Computed values

Compound, Symmetry, Case, Method, Remark, Result
SrTiO3–LaAlO3 perovskite superlattice with (111) orientation, -, "3 and 1 cation planes in turn, stress-free, space group P1, pseudocubic axes a ≤ b ≤ c, single domain at 0 K and fixed strain", r2SCAN+rVV10 with PBEsol's Born charges and ε∞, "this method missed its lab check; a very soft mode makes the permittivity uncertain normal to the layers; the cell is polar, so this may be a frozen ferroelectric's response; omits the quantum motion that keeps real SrTiO3 non-polar", lowest principal static permittivity 61.8; middle principal static permittivity 64.0; highest principal static permittivity 73.2
amorphous InGaZnO_x (In/Ga/Zn molar ratio 1/3/6), -, "H atom (neighbours In at 1.76 Å (which has 4 O), Zn at 1.91 Å (4 O); nearest O at 2.34 and 2.77 Å) at an O vacancy holding one H (charge 0; as H on metal; the missing O was bonded to 1 In and 2 Zn; nearest metals Zn at 1.8 Å, In at 2.2 Å, Zn at 2.5 Å, Zn at 2.8 Å and Zn at 3.0 Å)", LAK on r2SCAN geometries, not checked against measurements; a learned potential made the glass; it may ionize in a larger cell; this form is never the stable one in HSE06, isotropic ¹H hyperfine coupling 8.4 MHz; principal ¹H hyperfine value (smallest in size) 6.8 MHz; principal ¹H hyperfine value (middle in size) 7.4 MHz; principal ¹H hyperfine value (largest in size) 10.8 MHz
gaseous HfClBr, -, name: bromochlorohafnium, ωB97X-D3(BJ), -, harmonic wavenumber (mode 1 of 3 in ascending order) 11 cm-1; harmonic wavenumber (mode 2 of 3 in ascending order) 257 cm-1; harmonic wavenumber (mode 3 of 3 in ascending order) 382 cm-1
IGZO, "P2/m, No. 10", "oxygen–magnesium defect pair (O(i)–Mg(Zn)), cations ordered, energetically most favourable configuration at each charge", DD-r2SCAN, the pair may not be bound; not checked against measurements, transition level above valence band (0/-2) 3.17 eV; pressure coefficient of the transition level's height above the valence band (0/-2) -9 meV/GPa; pressure coefficient of the transition level's depth below the conduction band (0/-2) 32 meV/GPa